First-principles data

[r²SCAN+rVV10] CuInP2Se6 (monolayer, CuInP2S6-type), at -4% biaxial strain, relaxed from a polar start, dipole pointing down (remark: this method missed its lab check; it has no polar well): height of the mobile cation above the layer's middle = -0.025 Å
[r²SCAN+rVV10] CuYP2S6 (monolayer, CuInP2S6-type), polarization up, relaxed from polar initial positions (remark: this method missed its lab check; another form is lower than the polar one): height of the mobile cation above the layer's middle = 1.260 Å